Crystal, Space group, System, Theory, Result
orthorhombic GaAl₂As₃, Pmn2₁, "(010) slab, 12.1 Å film", DFT-r2SCAN, electron affinity χ 4.1 eV
orthorhombic Mg₅AgZn₂, Fmmm, -, DFT-r2SCAN, cell parameter a 9.923 angstrom; unit-cell parameter b 9.973 angstrom; lattice constant c 12.54 angstrom